gaseous ZrCp2Me, name: bis(cyclopentadienyl)(methyl)zirconium by ωB97M-V//ωB97X-D3(BJ) (remark: a ground state's spin is unsure) → proportion of Zr 4d character in the extra electron's orbital in the optimised anion structure 65 %, proportion of C 2p character in the extra electron's orbital in the optimised anion structure 23 %, proportion of Zr 5s character in the extra electron's orbital in the optimised anion structure 9 %, r<sub>rms</sub> of the extra electron's orbital in the relaxed anion 2.0 Å
gaseous Zr(MeCp)2Me(OMe), name: methoxo(methyl)bis(methylcyclopentadienyl)zirconium by ωB97M-V//ωB97X-D3(BJ) (remark: the ion is at best metastable) → proportion of Zr 4d character in the extra electron's orbital in the optimised anion structure 64 %, proportion of C 2p character in the extra electron's orbital in the optimised anion structure 25 %, proportion of the additional electron's orbital in the relaxed negative ion not described by the free atoms' occupied shells 5 %, r<sub>rms</sub> of the extra electron's orbital in the relaxed anion 2.0 Å
gaseous Zr(OtBu)3, name: tris(tert-butoxo)zirconium by ωB97M-V//ωB97X-D3(BJ) → proportion of Zr 4d character in the extra electron's orbital in the optimised anion structure 49 %, proportion of Zr 5s character in the extra electron's orbital in the optimised anion structure 43 %, proportion of the additional electron's orbital in the relaxed negative ion not described by the free atoms' occupied shells 5 %, r<sub>rms</sub> of the extra electron's orbital in the relaxed anion 2.4 Å
gaseous ZrCl3(OtBu), name: (tert-butoxo)trichlorozirconium by ωB97M-V//ωB97X-D3(BJ) → proportion of Zr 4d character in the extra electron's orbital in the optimised anion structure 69 %, proportion of Zr 5s character in the extra electron's orbital in the optimised anion structure 14 %, proportion of Cl 3p character in the extra electron's orbital in the optimised anion structure 9 %, proportion of the additional electron's orbital in the relaxed negative ion not described by the free atoms' occupied shells 6 %, r<sub>rms</sub> of the extra electron's orbital in the relaxed anion 1.7 Å